{"compound": "Nb adatom on Al/Nb-terminated D022 Al3Nb(112)", "system": "unreconstructed", "method": "r2SCAN", "remark": "this method missed its lab check on pure metals' adatoms; its lowest form is Nb on Al's site plus Al adatom; a lower path may exist; uses lower magnetic states in which it wasn't relaxed", "transition state energy ETS across [11-1] with the unreconstructed defect as the energy zero [eV]": 0.62}
{"compound": "the Hf adatom on Al-terminated D022 Al3Hf(112)", "system": "top atoms shifted to the lowest form found in the cut's own cell", "method": "RPBE", "remark": "the same calculation in r2SCAN missed its lab check on pure metals' adatoms; its lowest form is Hf on Al's site plus Al adatom; a lower path may exist; no saddle was resolved above the path's highest minimum; the saddle point is unconfirmed; uses lower magnetic states in which it wasn't relaxed", "transition state energy ETS across [11-1] with the unreconstructed defect as the energy zero [eV]": 0.51}
{"compound": "Ta adatom on Al/Ta-terminated D022 Al3Ta(112)", "system": "unreconstructed", "method": "RPBE", "remark": "the same calculation in r2SCAN missed its lab check on pure metals' adatoms; its lowest form is Ta on Al's site plus Al adatom; a lower path may exist; uses lower magnetic states in which it wasn't relaxed", "transition state energy ETS across [11-1] with the unreconstructed defect as the energy zero [eV]": 0.52}
{"compound": "single V adatom on the Si-terminated (10-11) surface of C40-VSi2", "system": "surface reconstructed within the as-cleaved cell, lowest-energy structure found", "method": "PBEsol", "remark": "the same calculation in r2SCAN missed its lab check on pure metals' adatoms; its lowest form is V on Si's site plus Si adatom; a lower path may exist; uses lower magnetic states in which it wasn't relaxed; this form of the face wouldn't be stable in equilibrium", "transition state energy ETS across [010] with the unreconstructed defect as the energy zero [eV]": 1.34}
{"compound": "V adatom on Al/V-terminated D022 Al3V(112)", "system": "unreconstructed", "method": "RPBE", "remark": "the same calculation in r2SCAN missed its lab check on pure metals' adatoms; its lowest form is V on Al's site plus Al adatom; uses lower magnetic states in which it wasn't relaxed; this ideal face wouldn't be stable in equilibrium", "transition state energy ETS across [11-1] with the unreconstructed defect as the energy zero [eV]": 1.67}